{"formula": "non-crystalline Si3N4 functionalized with NH2 at 4.3 groups/nm² and NH at 4.3 groups/nm²", "case": "surface N atom (bonded to 2 H and Si, and to Si of the adsorbate; 0.9 Å below the adsorbate-free surface's top heavy atom) beside intact adsorbed SiF4, θ = 0.86 nm⁻²", "xc": "r2SCAN+rVV10", "remark": "one small patch, and a learned potential made the glass; the surface is metastable, as it has a lower form; at best metastable, as a reacted form is lower", "bond length N-H [Å]": 1.02, "bond length N-Si [Å]": 1.83, "bond length N-Si (to the adsorbate) [Å]": 2.02}
{"formula": "α-quartz SiO2(0001) with 9.7 geminal silanols per nm²", "case": "N atom (in C12H33N4Zr; bonded to H, 2 C and Zr; donating an H bond to O) of reacted Zr(NEtMe)4 (turned into C12H33N4Zr (with H from the slab, on O)), coverage 0.70 per nm²", "xc": "r2SCAN+rVV10", "remark": "other products may be lower", "bond length N-H [Å]": 1.02, "bond length N-C [Å]": 1.48, "bond length N-Zr [Å]": 2.41, "hydrogen-bond length from H to its acceptor (donated to O) [Å]": 2.04, "height above the adsorbate-free surface's top heavy atom [Å]": 2.3}